Relaxed structures from a DFT study of Be on Ga's site next to Ca on Ga's site in GaN (P63mc)

They can include metastable forms and reference structures, such as a clean host or a free molecule. Learned potentials proposed many of the starting structures, and made any amorphous part.

A periodic cell (BeCaGa76N78, charge -1, net moment 1 μB), relaxed in HSE06:
156
Lattice="11.1438 -2.7574 5.1846 -1.592 -8.2721 10.3692 6.3679 -5.5148 -10.3692" pbc="T T T"
N 7.965 -6.436 -8.415
Ga 6.365 -7.341 -7.779
N 9.541 -7.361 -5.823
N 12.695 -7.352 -5.825
N 6.366 -7.35 -5.825
N 4.761 -4.61 -5.795
Ga 6.379 -9.188 -5.186
Ga 9.548 -9.196 -5.177
Ga 4.771 -6.442 -5.176
Ga 7.96 -6.433 -5.181
Ga 11.125 -6.427 -5.194
N 6.399 -9.189 -3.245
N 9.547 -9.199 -3.223
N 12.734 -9.192 -3.235
N 15.915 -9.195 -3.23
N 4.781 -6.448 -3.223
N 7.965 -6.432 -3.229
N 11.137 -6.435 -3.234
N 3.187 -3.687 -3.229
N 6.37 -3.676 -3.242
Ga 4.78 -10.051 -2.598
Ga 11.143 -10.111 -2.592
Ga 14.326 -10.109 -2.595
Ga 6.381 -7.359 -2.584
Ga 9.55 -7.36 -2.588
Ga 12.735 -7.352 -2.598
Ga 15.927 -7.35 -2.573
Ga 4.787 -4.604 -2.601
Ga 7.962 -4.591 -2.601
Ga 7.963 -10.137 -2.543
N 4.78 -9.876 -0.711
N 7.956 -10.226 -0.597
N 11.144 -10.108 -0.641
N 14.323 -10.11 -0.642
N 9.551 -7.37 -0.634
N 12.733 -7.354 -0.641
N 3.16 -7.306 -0.637
N 6.406 -7.327 -0.637
N 4.795 -4.607 -0.645
N 7.968 -4.58 -0.645
N 11.146 -4.604 -0.645
N 3.228 -1.885 -0.648
Ca 4.942 -11.987 -0.094
Be 8.077 -11.923 0.028
Ga 11.112 -11.943 0.001
Ga 14.313 -11.947 -0.01
Ga 3.185 -9.156 -0.01
Ga 6.404 -9.182 -0.009
Ga 9.518 -9.235 -0.005
Ga 12.729 -9.192 -0.002
Ga 4.791 -6.447 -0.01
Ga 7.976 -6.419 0
Ga 11.139 -6.447 -0.001
Ga 14.326 -6.44 0.001
Ga 3.205 -3.707 -0.003
Ga 6.372 -3.667 -0.004
Ga 1.665 -0.987 0.016
N 7.962 -11.948 1.838
N 9.549 -14.706 1.949
N 14.312 -11.941 1.931
N 4.782 -6.435 1.948
N 3.19 -3.681 1.949
N 9.556 -3.691 1.935
N 11.143 -11.946 1.953
N 3.183 -9.187 1.951
N 6.369 -9.188 1.955
N 9.552 -9.19 1.953
N 12.733 -9.188 1.952
N 1.587 -6.43 1.956
N 7.963 -6.432 1.954
N 11.144 -6.432 1.956
N 6.371 -3.674 1.953
N 4.784 -11.953 2.138
Ga 9.519 -12.848 2.55
Ga 7.956 -10.146 2.546
Ga 12.731 -12.866 2.59
Ga 6.408 -12.845 2.597
Ga 4.778 -10.112 2.611
Ga 11.139 -10.11 2.587
Ga 14.323 -10.109 2.598
Ga 3.188 -7.354 2.58
Ga 6.373 -7.361 2.589
Ga 9.55 -7.358 2.587
Ga 12.735 -7.353 2.593
Ga 1.593 -4.589 2.582
Ga 4.782 -4.6 2.592
Ga 7.961 -4.598 2.594
Ga 11.147 -4.59 2.586
Ga 3.191 -1.841 2.594
Ga 6.363 -1.83 2.592
N 14.168 -15.719 4.487
N 9.547 -12.863 4.528
N 12.736 -12.864 4.545
N 1.6 -10.114 4.542
N 7.96 -10.114 4.528
N 11.14 -10.107 4.544
N 3.189 -7.353 4.531
N 6.364 -7.362 4.548
N 9.555 -7.348 4.545
N 12.729 -7.338 4.548
N 1.594 -4.589 4.527
N 4.77 -4.601 4.547
N 7.938 -4.632 4.546
N 11.161 -4.563 4.547
N 6.394 -12.874 4.565
N 4.773 -10.093 4.576
Ga 12.716 -14.719 5.175
Ga 4.78 -11.952 5.153
Ga 11.142 -11.952 5.171
Ga 7.969 -11.943 5.189
Ga 3.184 -9.182 5.193
Ga 6.373 -9.198 5.184
Ga 9.545 -9.193 5.172
Ga 12.72 -9.175 5.185
Ga 7.951 -6.451 5.187
Ga 1.608 -6.425 5.153
Ga 4.775 -6.439 5.186
Ga 11.14 -6.419 5.183
Ga 6.363 -3.676 5.177
Ga 9.515 -3.686 5.18
N 12.732 -14.709 7.139
N 7.967 -11.94 7.146
N 11.144 -11.949 7.134
N 3.183 -9.179 7.149
N 6.376 -9.193 7.143
N 9.553 -9.188 7.134
N 1.627 -6.422 7.084
N 4.774 -6.436 7.14
N 7.96 -6.439 7.144
N 11.141 -6.427 7.137
Ga 0.085 -7.372 7.702
Ga 9.554 -12.871 7.771
Ga 12.744 -12.871 7.765
Ga 1.608 -10.125 7.77
Ga 4.776 -10.111 7.769
Ga 7.967 -10.104 7.785
Ga 11.141 -10.111 7.773
Ga 6.362 -7.353 7.776
Ga 9.554 -7.354 7.782
Ga 3.177 -7.337 7.816
N 0.482 -7.485 9.642
N 4.772 -10.1 9.724
N 7.972 -10.099 9.745
N 11.143 -10.111 9.735
N 9.553 -7.356 9.743
N 6.35 -7.348 9.725
N 3.122 -7.308 9.761
Ga 11.149 -11.962 10.349
Ga 7.967 -11.947 10.36
Ga 3.181 -9.152 10.363
Ga 6.361 -9.183 10.36
Ga 9.561 -9.189 10.402
N 11.157 -11.97 12.302
N 6.358 -9.183 12.303
N 9.578 -9.199 12.395
Ga 7.923 -10.131 12.962

A periodic cell (BeCaGa76N78, charge -2), relaxed in HSE06:
156
Lattice="11.1438 -2.7574 5.1846 -1.592 -8.2721 10.3692 6.3679 -5.5148 -10.3692" pbc="T T T"
N 7.953 -6.432 -8.418
Ga 6.37 -7.354 -7.777
N 6.375 -7.363 -5.817
N 12.746 -7.357 -5.823
N 9.557 -7.349 -5.836
N 4.773 -4.594 -5.848
Ga 4.78 -6.427 -5.204
Ga 7.966 -6.422 -5.208
Ga 11.154 -6.438 -5.191
Ga 6.363 -9.195 -5.14
N 9.572 -9.182 -3.26
N 4.758 -6.423 -3.258
N 7.976 -6.425 -3.261
N 6.355 -9.203 -3.172
N 12.74 -9.193 -3.236
N 15.922 -9.201 -3.226
N 11.147 -6.434 -3.233
N 3.178 -3.67 -3.237
N 6.364 -3.687 -3.226
Ga 4.715 -10.176 -2.555
Ga 8 -10.139 -2.606
Ga 11.148 -10.107 -2.588
Ga 14.333 -10.107 -2.596
Ga 9.549 -7.355 -2.599
Ga 12.744 -7.353 -2.6
Ga 6.366 -7.314 -2.603
Ga 15.951 -7.333 -2.646
Ga 4.766 -4.595 -2.589
Ga 7.96 -4.599 -2.586
N 4.518 -10.384 -0.692
N 8.198 -10.246 -0.729
N 6.365 -7.119 -0.716
N 6.273 -12.807 -0.609
N 11.208 -10.113 -0.639
N 14.343 -10.114 -0.647
N 3.192 -7.379 -0.637
N 9.555 -7.355 -0.641
N 12.74 -7.352 -0.641
N 7.988 -4.555 -0.636
N 11.145 -4.593 -0.635
N 4.741 -4.546 -0.637
N 3.156 -1.816 -0.634
Ca 6.32 -9.268 -0.062
Be 4.687 -11.958 -0.037
Ga 7.942 -11.985 -0.023
Ga 11.135 -11.956 -0.012
Ga 14.324 -11.951 -0.006
Ga 9.594 -9.218 -0.011
Ga 12.766 -9.191 0.003
Ga 4.77 -6.397 -0.013
Ga 7.959 -6.401 -0.008
Ga 11.142 -6.436 -0.003
Ga 14.333 -6.432 -0.012
Ga 6.368 -3.681 -0.008
Ga 3.157 -3.649 0.002
Ga 1.555 -0.852 -0.011
N 4.76 -11.944 1.841
N 7.956 -11.951 1.948
N 11.132 -11.951 1.945
N 14.307 -11.949 1.932
N 3.17 -9.195 1.95
N 9.556 -14.715 1.952
N 9.558 -9.194 1.955
N 12.741 -9.192 1.958
N 1.593 -6.434 1.951
N 4.772 -6.428 1.952
N 7.959 -6.43 1.957
N 11.142 -6.436 1.953
N 3.174 -3.673 1.958
N 6.368 -3.68 1.951
N 9.553 -3.67 1.96
N 6.363 -9.192 2.183
Ga 6.321 -12.836 2.53
Ga 9.536 -12.87 2.581
Ga 12.725 -12.871 2.593
Ga 4.765 -10.152 2.581
Ga 7.958 -10.115 2.617
Ga 11.144 -10.115 2.589
Ga 14.335 -10.124 2.593
Ga 3.19 -7.366 2.579
Ga 6.364 -7.354 2.622
Ga 9.545 -7.357 2.587
Ga 12.735 -7.354 2.59
Ga 1.587 -4.598 2.598
Ga 4.773 -4.595 2.586
Ga 7.966 -4.594 2.596
Ga 11.141 -4.594 2.595
Ga 3.176 -1.827 2.581
Ga 6.376 -1.84 2.594
N 6.352 -12.861 4.517
N 9.528 -12.876 4.539
N 12.661 -12.876 4.539
N 1.583 -10.107 4.543
N 11.143 -10.111 4.547
N 3.185 -7.356 4.54
N 9.548 -7.355 4.547
N 12.73 -7.362 4.546
N 4.776 -4.593 4.54
N 11.142 -4.608 4.545
N 14.381 -15.634 4.584
N 4.749 -10.129 4.565
N 7.979 -10.122 4.581
N 6.364 -7.328 4.584
N 1.586 -4.597 4.555
N 7.964 -4.598 4.55
Ga 6.357 -9.196 5.141
Ga 12.787 -14.717 5.168
Ga 4.766 -11.957 5.183
Ga 7.942 -11.96 5.178
Ga 11.113 -11.955 5.18
Ga 14.305 -12.031 5.162
Ga 3.178 -9.196 5.185
Ga 9.556 -9.191 5.191
Ga 12.748 -9.208 5.178
Ga 1.588 -6.447 5.179
Ga 4.767 -6.428 5.193
Ga 7.961 -6.428 5.194
Ga 11.142 -6.434 5.182
Ga 3.187 -3.67 5.17
Ga 6.374 -3.677 5.179
Ga 9.564 -3.656 5.183
N 12.731 -14.706 7.132
N 7.956 -11.954 7.135
N 11.131 -11.95 7.136
N 3.178 -9.198 7.14
N 6.361 -9.195 7.12
N 9.554 -9.187 7.143
N 1.581 -6.462 7.117
N 4.764 -6.433 7.147
N 7.96 -6.436 7.148
N 11.143 -6.437 7.137
Ga 9.546 -12.869 7.779
Ga 12.731 -12.87 7.767
Ga 1.58 -10.103 7.782
Ga 4.775 -10.115 7.769
Ga 7.952 -10.11 7.759
Ga 11.145 -10.114 7.768
Ga 3.17 -7.359 7.786
Ga 6.361 -7.361 7.768
Ga -0.03 -7.336 7.823
Ga 9.555 -7.349 7.784
N 4.784 -10.119 9.727
N 7.963 -10.101 9.71
N 11.145 -10.116 9.712
N 3.197 -7.401 9.732
N 6.368 -7.362 9.723
N 9.558 -7.349 9.734
Ga 7.971 -11.925 10.379
Ga 11.142 -11.944 10.377
Ga 3.186 -9.213 10.366
Ga 6.374 -9.196 10.373
Ga 9.554 -9.195 10.354
N 11.136 -11.943 12.328
N 6.377 -9.199 12.327
N 9.546 -9.22 12.273
Ga 7.985 -10.102 13.019
